r2SCAN+rVV10 run on SiSeS (Ima2) finished: phonon cutoff frequency = 598 cm⁻¹, zone-center wavenumber νLO of the highest longitudinal mode = 589 cm⁻¹, first moment of the normalized phonon density of states = 259 cm⁻¹, θD (from mean phonon frequency) = 497 K, largest phonon band gap = 34 cm⁻¹, zero-point vibrational energy = 48.2 meV atom⁻¹
HSE06 + spin-orbit coupling run on La3RhO6 (R-3, rhombohedral), holes (remark: The holes are so heavy that they may hop rather than move in bands, which the calculation assumes) finished: peak relaxation-time-normalized power factor at room temperature = 2.0 ×10¹⁰ W/(m K² s), peak relaxation-time-normalized power factor at 600 K = 1.6 ×10¹⁰ W/(m K² s), peak relaxation-time-normalized power factor at 900 K = 1.9 ×10¹⁰ W/(m K² s)